DFT results

We ran r2SCAN meta-GGA on Cr5Se6S2 (P-3m1) and found that its plasma frequency is 1.62 eV, its rms band velocity at the Fermi level is 2.76 ×10⁵ m/s, its product of resistivity and mean free path is 55.1 ×10⁻¹⁶ Ω m², its ω_p,min is 1.24 eV, its highest plasma frequency ω_p in any direction is 1.78 eV and its resistivity × MFP along the best axis is 45.9 ×10⁻¹⁶ Ω m².
When tetragonal CuSr₂O₄ (I4/mmm) is calculated with r2SCAN meta-GGA, the ⟨V_Bader⟩(Sr) is 15.9 Å3, the ⟨V_Bader⟩(Cu) is 6.9 Å3 and the ⟨V_Bader⟩(O) is 13.0 Å3.
When orthorhombic CaAgNaBr₄ (Imma) is calculated with HSE06 hybrid DFT, the computed smallest valence-to-conduction band separation at the same k-point is 4.32 eV and the computed energy gap including spin-orbit interaction is 4.25 eV.
When triclinic SrUO₈Se₂ (P1̄) is calculated with r2SCAN+SOC, the spin-splitting energy ΔE (VB) is 0.00 meV, the valence-band spin-splitting strength α_v is 0.00 eV Å, the conduction-band spin splitting Δ_c is 0.00 meV and the spin-splitting coefficient α_CB is 0.00 eV Å.
When monoclinic Ni₇Ta₂ (C2/m) is calculated with r2SCAN meta-GGA, the position of the reflectivity dip is 530 nm and the minimum reflectance of the dip is 57 %.
When tetragonal CeMnAs₂O₈ (I4̄m2) is calculated with r2SCAN+U, the formation energy per atom is -2.17 eV/atom.
When Sr2Zn2Al (Immm) is calculated with r2SCAN meta-GGA, the distance between the nearest zinc and aluminum atoms is 2.65 Å and the distance between the nearest strontium and zinc atoms is 3.32 Å.
We ran r2SCAN+rVV10 on trigonal PaHgBaCl₆ (P3̄1c) and found that its formation energy per atom is -2.14 eV/atom.
When monoclinic AgTbBaS₃ (C2/m) is calculated with r2SCAN+rVV10, the stiffness matrix element C11 is 108 GPa, the stiffness matrix element C12 is 36.3 GPa, the stiffness matrix element C13 is 41.5 GPa, the stiffness matrix element C22 is 113 GPa, the stiffness matrix element C23 is 49.2 GPa and the stiffness matrix element C33 is 103 GPa.
When orthorhombic Ga₂CuNiSr₂ (Ibam) is calculated with r2SCAN meta-GGA, the Ga 4p orbital occupancy per atom is 2.9 and the mean energy of the filled gallium 4p states measured from the Fermi level is -2.10 eV.
When tetragonal Na₂BF₅ (I4₁/amd) is calculated with r2SCAN meta-GGA, the distance between the nearest boron and fluorine atoms is 1.40 Å and the distance between the nearest sodium and fluorine atoms is 2.15 Å.
We ran r2SCAN meta-GGA on orthorhombic FeUB₄ (Pbam) and found that its Fermi-level DOS projected onto U 6d orbitals (per eV per U atom) is 0.23, its Fermi-level DOS projected onto U 5f orbitals (per eV per U atom) is 1.96, its Fermi-level DOS projected onto Fe 3d orbitals (per eV per Fe atom) is 0.58 and its Fermi-level DOS projected onto B 2p orbitals (per eV per B atom) is 0.077.
When InSb2Se (R3m) is calculated with r2SCAN+rVV10, the hyperbolic window width is 0.00 eV and the mean imaginary part of the interband dielectric function from 800 to 2500 nm is 10.
When tetragonal VYGe (P4/nmm) is calculated with r2SCAN meta-GGA, the formation energy per atom is -0.65 eV/atom.
When V2SiO5 (Fddd) is calculated with r2SCAN+U, the electron effective mass is 16.00 m0.
When AgHgSBr (Pmma) is calculated with r2SCAN+rVV10, the hole effective mass along [010] is 1.1 m0, the hole eff. mass (c direction) is 2.3 m0 and the effective hole mass parallel to a is 2.7 m0.
When hexagonal Ga₆B₅O₁₅F₃ (P6₃/m) is calculated with r2SCAN meta-GGA, the O 2p orbital occupancy per atom is 4.9, the oxygen 2p band centre (filled states only, valence band top at zero) is -2.60 eV, the F 2p orbital occupancy per atom is 5.5 and the fluorine 2p band centre (filled states only, valence band top at zero) is -2.75 eV.
When rhombohedral MnTl₂GeBr₆ (R3̄) is calculated with r2SCAN+U+rVV10, the electron effective mass is 0.55 m0.
We ran r2SCAN meta-GGA on triclinic Pu₃CuRb₂O₁₂ (P1̄) and found that its formation energy per atom is -2.22 eV/atom.
We ran r2SCAN meta-GGA on monoclinic AlNbP₂O₁₂S (Cc) and found that its electron m* (∥ c) is 2.4 m0 and its electron effective mass along b is 3.0 m0.
When orthorhombic MgFe₂O₅B (Pbam) is calculated with r2SCAN+U, the Fe 3d orbital occupancy per atom is 5.9, the iron 3d band centre (filled states only, valence band top at zero) is -5.12 eV, the B 2p orbital occupancy per atom is 1.0, the boron 2p band centre (filled states only, valence band top at zero) is -6.40 eV, the O 2p orbital occupancy per atom is 5.2 and the oxygen 2p band centre (filled states only, valence band top at zero) is -4.48 eV.
When triclinic C₁₃H₁₅N₃O₂S (P1̄) is calculated with r2SCAN+rVV10, the N 2p orbital occupancy per atom is 3.6, the nitrogen 2p band centre (filled states only, valence band top at zero) is -3.02 eV, the S 3p orbital occupancy per atom is 1.6 and the sulfur 3p band centre (filled states only, valence band top at zero) is -6.90 eV.
We ran r2SCAN meta-GGA on orthorhombic Pt₃PdGe₂ (Pmc2₁) and found that its N(E_F) including spin-orbit coupling is 0.17 per eV per atom.
When rhombohedral AcLi₂RbBr₆ (R3̄) is calculated with r2SCAN+rVV10, the electron effective mass is 0.46 m0.
We ran r2SCAN meta-GGA on monoclinic Cu₂P₃O₁₀ (P2₁/m) and found that its distance between the nearest phosphorus and oxygen atoms is 1.49 Å and its distance between the nearest copper and oxygen atoms is 1.89 Å.
When orthorhombic Au₅CaSi₂ (Immm) is calculated with r2SCAN meta-GGA, the formation energy per atom is -0.33 eV/atom.
When C6H8MnO4 (C2/c) is calculated with r2SCAN+rVV10, the average spin moment m_s per Mn site including the moments it induces is 5 μ_B.
We ran r2SCAN meta-GGA on Sr3O2(AsO4) (Cmc21) and found that its mean Bader charge on strontium atoms is 1.63 e, its mean Bader charge on arsenic atoms is 2.76 e and its mean Bader charge on oxygen atoms is -1.27 e.
When tetragonal NpNa₃F₈ (I4/mmm) is calculated with r2SCAN+U, the energy above hull (E_hull) is 0.0 meV atom⁻¹ and the ρ is 4.86 g/cm³.
We ran r2SCAN meta-GGA on tetragonal Ga₆Ir₄Ca (I4̄2m) and found that its N(E_F) including spin-orbit coupling is 0.57 per eV per atom.
We ran r2SCAN+U on rhombohedral UCs₂Br₆Cl (R3̄) and found that its magnetic moment is 0.10 μ_B/atom.
We ran r2SCAN+rVV10 on monoclinic TaTi₂Te₆ (C2/m) (remark: metallic, and in good metals electrons carry most of the heat) and found that its B/G ratio is 1.43, its compressional wave velocity is 2.96 km/s, its transverse sound velocity is 1.78 km/s, its mean sound velocity v_m is 1.97 km/s, its Debye temperature is 194 K and its κ_L,min is 0.40 W/(m·K).